First-principles data

Compound	Symmetry	Case	Method	Remark	Mean size of an atom's magnetic moment [μB]	Largest size of an atom's magnetic moment [μB]
dicobalt silicide	No. 62	randomly located oxygen interstitial defects (O_i), 12.0 defects per 100 lattice sites, initialized ferromagnetically	LDA on PBEsol geometries	any ferromagnetism of this host is weak, and may not be real	0.34	1.02